Computed values

1. Sc$_{4}$MgRh$_{2}$Pd intermetallic in R$\bar{3}$m: r²SCAN resistivity times mean free path along worst axis 15.7 ×10⁻¹⁶ Ω m²
2. BaPd2As in I41/amd: r²SCAN+rVV10 shear modulus 17.5 GPa, Young's modulus 48.5 GPa, Poisson ratio 0.39, density 6.54 g/cm³, hydrostatic bulk modulus 69.2 GPa, universal anisotropy index 5.3